Within rVV10, C6H14P4O4Te2 (space group P-1) (-2.4% biaxial strain in the (001) plane) is found to have a theoretical smallest direct gap of 0.574 eV.

Within PBEsol, SnCd3Se4 (tin cadmium selenide) (space group I4/mmm, no. 139) (-2% biaxial strain in the (001) plane) is found to have a density of states within about 0.2 eV of the Fermi level of 0.187 states/eV per atom, an energy relative to the unstrained cell of 8.815 meV/atom and a mean in-plane stress, positive in tension of -3.051 GPa.

MnFePdNi5 intermetallic (space group Amm2, no. 38) was studied in HSEsol, where its density of states within about 0.2 eV of the Fermi level equals 0.167 states/eV per atom, its spin polarisation near the Fermi level equals 20.09 % and its largest spin moment on one atom equals 3.959 μB.

Within mBEEF, TiCo4Ge3 (titanium cobalt germanide) (space group I4/mmm, no. 139) is found to have a net magnetic moment of 0.5 μB per atom.

HfZrPtTe6 (hafnium zirconium platinum telluride) (space group P3m1, no. 156) was studied in r2SCAN-L, where its density of states within about 0.2 eV of the Fermi level equals 0.232 states/eV per atom.

Within HSE06, In3B2As2Sb3 (space group Cm, no. 8) is found to have a theoretical band gap of 0.0 eV.

Within WC, ZrIrSi (zirconium iridium silicide) (space group Pnma, no. 62) (remark: doubtful: it includes the strain energy of another functional's geometry) is found to have an energy relative to the P-62m structure of -37.98 meV/atom.

Within r²SCAN, BaMoS4 (barium molybdenum sulfide) (space group I41/a, no. 88) (+0.8% biaxial strain in the (001) plane) is found to have a theoretical band gap of 1.3 eV.

Within HSE06+D3(BJ), C20H16Br4FeS8Se8 (space group P-1, no. 2) (-0.5% uniaxial strain along [010]) is found to have a largest spin moment on one atom of 4.027 μB.

ordered GaOCl0.5Br0.5 (space group Pmm2, no. 25) was studied in HSE06+D3 (remark: doubtful), where its hole mass (harmonic mean over directions) equals 0.624 m_e.

Within r²SCAN, Lu2Si2S7 (space group C2/m, no. 12) is found to have a mean distance from the S site to its first shell of neighbours of 2.114 Å.

Within r²SCAN, ordered In0.5Al0.5Te (space group I4/mcm, no. 140) (remark: without LO-TO splitting) is found to have a highest zone-center phonon frequency of 345 cm⁻¹.